First-principles data

According to WC, ZnPtRhNb [I-4m2] has a density of states N(E) averaged over approximately E<sub>F</sub> ± 0.2 eV of 0.442 states/eV per atom and an avg. Fermi velocity v<sub>F</sub> of 3.219 10⁵ m/s.

According to PET-MAD-S 1.6 (machine-learned potential), MgRbH<sub>2</sub>F [P4/mmm] has a V/N of 13.6 Å³/atom.